Simulation summary

| Formula | Space group | Theory | Elastic constant (C11) [GPa] | Elastic constant (C12) [GPa] | Elastic constant (C13) [GPa] | Elastic constant (C22) [GPa] | Elastic constant (C23) [GPa] | Elastic constant (C33) [GPa] |
|---|---|---|---|---|---|---|---|---|
| La6GeSe2S3 | C2/m | r2SCAN+rVV10 | 177 | 25.8 | 30.0 | 132 | 76.1 | 123 |